Compound & Method & Remark & E$_{a}$ along the proposed path (from separately adsorbed reactants) [eV] \\
\hline
RhCl* + H* → Rh* + HCl* on Rh(100) & optB88-vdW//rev-vdW-DF2 & the same calculation in rev-vdW-DF2 missed its lab check; freeing the products takes more than this barrier; no saddle, and the path may rise further; a reactant or product has no intact minimum & 1.48 \\